First-principles data

At the r2SCAN on r2SCAN+rVV10 geometries level, a surface W atom (bonded to 10 W, and to C and Ru of the adsorbate; level with the adsorbate-free surface's top heavy atom) beside intact adsorbed RuCp2 on bare W(110) surface (coverage = 0.88/nm2) (remark: partly dissociated, with a bond stretched by over 18%) shows a Bader charge of W (ground state) of 0.23 e and a Bader charge of W (with the core hole, counting its charge) of -0.37 e.